Calculated properties

Al4Co5Fe (R-3m, no. 166)
functional: r2SCAN
ΔHf: -0.45 eV atom⁻¹